{"compound": "NaLiBe2P2", "space_group": "P-3m1", "system": "(11-20) surface, 7.3 Å film", "method": "r2SCAN", "conduction band minimum below the vacuum level [eV]": 2.93}
{"compound": "Pd₅Ag₄Zn", "space_group": "P4/mmm", "system": "(110) surface, thickness t = 4.0 Å", "method": "rev-vdW-DF2", "electronic density of states near the Fermi level (within about 0.2 eV) [states/eV per atom]": 0.626}
{"compound": "Y₂PTe", "space_group": "P6₃/mmc", "system": "(112̄0) surface, thickness t = 10.1 Å", "method": "PBEsol", "E_surf [J/m2]": 1.20}
{"compound": "filled skutterudite CaFe₄Sb₁₂", "method": "PBEsol+DMFT", "largest local d moment surviving at long times in the paramagnet [Bohr magnetons]": 0.624, "max. instantaneous d moment [Bohr magnetons]": 1.735}
{"compound": "Sr₃IrN₃", "space_group": "P6₃/m", "system": "point defect Oᵢ×, 28-atom cell, chemical potentials of the pure elements", "method": "MACE-MPA-0 (machine-learned potential)", "formation energy [eV]": -4.59}
{"compound": "Y₂Al₃Si₂", "space_group": "C2/m", "system": "(001) surface, thickness t = 12.9 Å", "method": "HSE06", "remark": "doubtful: it includes the strain energy of another functional's geometry", "E_surf [J/m2]": 1.27}
{"compound": "Ti5Ru6As", "space_group": "Immm", "system": "(001) surface, 6.4 Å film", "method": "r2SCAN+D3(BJ)", "work function [eV]": 4.68}
{"compound": "Ti₄InC₂P", "space_group": "P6̄m2", "system": "point defect Ta_{Ti} (site 2 of 2), 1 out of 16", "method": "LDA", "remark": "doubtful: it includes the strain energy of another functional's geometry", "substitutional energy [eV]": 0.22}
{"compound": "Hf₂ZrSeTe₅", "space_group": "P3m1", "system": "point defect Bi_{Hf} (next to 6 Te), 1 out of 8", "method": "optB88-vdW", "electronic density of states near the Fermi level (within about 0.4 eV) [states/eV per atom]": 0.276}
{"compound": "Ru2CuAl3", "space_group": "P4/nmm", "system": "neutral B interstitial, 24-atom cell", "method": "AM05", "electronic density of states near the Fermi level (within about 0.4 eV) [states/eV per atom]": 0.365}
{"compound": "CoVO₄", "space_group": "C2/m", "method": "r2SCAN", "lattice parameter along the a axis [Å]": 11.61, "unit-cell edge length b [Å]": 3.658, "c lattice constant [Å]": 6.261}
{"compound": "Hf₅Fe₄Pd", "space_group": "P4/mmm", "system": "(101) surface, thickness t = 6.0 Å", "method": "r2SCAN+rVV10", "work function [eV]": 4.02}
{"compound": "Mg₂YPd₅", "space_group": "I4/mmm", "system": "point defect Pb_{Mg}, 1 out of 8", "method": "r2SCAN", "lattice parameter along the a axis [Å]": 4.201, "c lattice constant [Å]": 15.14, "average bond length at the dopant site (12 nearest neighbors) [Å]": 2.861, "volume change per atom [%]": 1.556}
{"compound": "HfPdAgIn", "space_group": "F-43m", "system": "(110) surface, 9.3 Å film", "method": "MGGAC", "electronic density of states near the Fermi level (within about 0.2 eV) [states/eV per atom]": 0.692}
{"compound": "ScAu5", "space_group": "C2/m", "system": "(010) surface, 4.1 Å film", "method": "MS1", "remark": "doubtful: it includes the strain energy of another functional's geometry", "E_surf [J/m2]": 1.24}
{"compound": "MgCu₂SiSe₄", "space_group": "I4̄2m", "system": "(100) surface, thickness t = 11.3 Å", "method": "r2SCAN", "ionization potential (IP) [eV]": 5.93}
{"compound": "SrMnTeO₆", "space_group": "P312", "system": "point defect Srᵢ×, 27-atom supercell", "method": "HSE06", "calculated maximum gap around the Fermi energy [eV]": 2.981, "calculated occupied-unoccupied gap [eV]": 2.981, "total spin moment ms of the cell [Bohr magnetons]": 11, "largest local magnetic moment (spin contribution) [Bohr magnetons]": 3.442}
{"compound": "In₈Se", "system": "(100)-oriented film, ca. 11 Å thick, outermost indium exchanged for iron", "method": "PBEsol", "mean nearest-neighbour (NN) spacing [Å]": 2.651, "thickness between the outermost atoms [Å]": 8.621, "first-neighbor distance from a substitutional site to the film's host atoms [Å]": 2.414}
{"compound": "Ge₅Si₂C₉", "space_group": "Pm", "system": "point defect Li_{Si} (next to 1 C), dopant: Li, 12.5%", "method": "GFN1-xTB (tight binding)", "remark": "doubtful: it relaxed to a cell whose proportions differ from the given one's by over 8%", "electronic density of states near the Fermi level (within about 0.4 eV) [states/eV per atom]": 0.199}
{"compound": "TaAu5", "space_group": "P4/mmm", "system": "(110) surface, 4.1 Å film", "method": "r2SCAN+SOC", "work function [eV]": 4.94}
{"compound": "CaRuCoSi₂", "space_group": "I4̄m2", "system": "(100) surface, thickness t = 8.0 Å", "method": "HSE06", "calculated band gap [eV]": 0.00}
{"compound": "PtSbAs", "space_group": "P2₁/c", "system": "(010) surface, thickness t = 9.4 Å", "method": "HSE06", "remark": "doubtful: it includes the strain energy of another functional's geometry", "E_surf [J/m2]": 1.11}
{"compound": "4H(b)-tantalum(IV) selenide", "system": "point defect Au_{Ta} (site 2 of 2), 1 out of 12", "method": "r2SCAN+D3(BJ)", "lattice parameter along the a axis [Å]": 3.487, "c lattice constant [Å]": 25.19, "average bond length at the dopant site (6 nearest neighbors) [Å]": 2.755, "volume change per atom [%]": 1.273}
{"compound": "BaPtZn", "space_group": "P6₃/mmc", "system": "(112̄0) surface, thickness t = 4.4 Å", "method": "r2SCAN+SOC", "remark": "doubtful: it includes the strain energy of another functional's geometry", "E_surf [J/m2]": 0.65}